Simulation summary

Crystal & Case & Method & Remark & Energy with respect to surface-adsorbed N [eV] \\
\hline
interstitial N in the subsurface of Al-terminated Al$_{3}$Ta(110) & weakest-bound N at 4.3 atoms/nm² (3/cell), most stable site at 2.15–5 Å depth, others still adsorbed & BEEF-vdW on rescaled rev-vdW-DF2 geometries & the same calculation in rev-vdW-DF2 missed its lab check on pure metals & 1.17 \\
subsurface interstitial N under the Al/Rh-terminated RhAl(110) surface & the most weakly bound atom of an adsorbed layer of 5.3 N atoms/nm² (4 per cell), with the others left on the surface, most stable site 2.15 to 4.3 Å deep & BEEF-vdW on rescaled rev-vdW-DF2 geometries & the same calculation in rev-vdW-DF2 missed its lab check on pure metals; reference state: metastable, as a structure with two adatoms bonded lies lower & 2.08 \\
N at a subsurface interstitial site of Mo(100) & weakest-bound N at 10.1 atoms/nm² (8/cell), most stable subsurface site at depth ≤ 2.15 Å, others still adsorbed & rev-vdW-DF2 & this method missed its lab check on pure metals & 1.67 \\